When Hf at the La position in La4AgGa (P4/mcc, no. 124) (1 in every 16 substituted) is calculated with r2SCAN+SOC, the density of states within about 0.4 eV of the Fermi level is 1.179 states/eV per atom.
We ran r2SCAN+D3(BJ) on the Y4SiAs2Se (100) surface (I-4m2, no. 119) (film 8.6 angstroms in thickness) and found that its density of states within about 0.2 eV of the Fermi level is 0.102 states/eV per atom.
As measured, bulk ZrSi (B27, Pnma) has a band gap of 0 eV (metallic, no gap). When the (100) surface of beta-ZrSi (Cmcm) (9.3 Å film) is calculated with HISS, the calculated band gap is 0.00 eV.
When Sn2O3 (R-3) is calculated with rVV10, the hole mass (harmonic mean over directions) is 0.996 m_e.
We ran DFT (r2SCAN) on Sn at the vanadium position (7-fold site) in V5S4 (I4/m, no. 87) (1 in every 15 substituted) and found that its density of states within about 0.4 eV of the Fermi level is 0.663 states/eV per atom.
We ran DFT (r2SCAN) on BaPdRhCd (Pmn21) and found that its density of states within about 0.4 eV of the Fermi level is 0.594 states/eV per atom.
We ran PET-OMat-S (machine-learned potential) on Zn2SeTe (I-42d, no. 122) and found that its elastic constant C44 is 32.84 GPa, its Poisson's ratio (Hill average) is 0.289, its longitudinal speed of sound in a polycrystal is 3.874 km/s, its transverse speed of sound in a polycrystal is 2.112 km/s and its elastic Debye temperature is 235.3 K.
We ran HISS on a neutral missing O atom (next to 1 Bi and 1 Ta) in K4Ta3BiO12 (Im-3m, no. 229) (40 atoms per supercell) and found that its calculated widest gap near the Fermi level is 2.256 eV and its calculated gap between filled and empty levels is 2.256 eV.
We ran DFT (r2SCAN) on a neutral missing Na atom (site 2 of 2) in disodium peroxide (P6_3/mmc, no. 194) (32 atoms per supercell) and found that its net spin moment of the cell is 1 μB and its largest spin moment on one atom is 0.132 μB.
When Mo at the Cr position in HfCrAs (P31m, no. 157) (1 in every 9 substituted) is calculated with AM05, the density of states within about 0.4 eV of the Fermi level is 0.720 states/eV per atom.
We ran DFT (LDA) on a neutral In-on-Se antisite (site 4 of 4) in In3Se2S (P3m1, no. 156) (48 atoms per supercell) (remark: doubtful) and found that its net spin moment of the cell is 0.283 μB and its largest spin moment on one atom is 0.077 μB.
We ran DFT (PBEsol) on Mg2PdAu6 (C2/m, no. 12) and found that its lowest optical phonon at the zone centre (negative if imaginary) is 62.72 cm⁻¹.